{"compound": "HfTi5V2N4", "space_group": "Pm", "system": "neutral N interstitial, 36-atom cell", "method": "r²SCAN+SOC", "mean density of states in a window of roughly ±0.4 eV centred on EF [states/eV per atom]": 0.518}
{"compound": "Ga5NP3As", "space_group": "R3m", "method": "PBEsol", "bulk modulus K [GPa]": 88}
{"compound": "Y6AsBi3Sb2", "space_group": "C2", "method": "PBEsol", "E_form [eV atom⁻¹]": -1.14}
{"compound": "Ca2PtAl3", "space_group": "R-3m", "system": "Mg substituting for Ca, 25% Mg", "method": "OFR2", "mean density of states in a window of roughly ±0.4 eV centred on EF [states/eV per atom]": 0.415}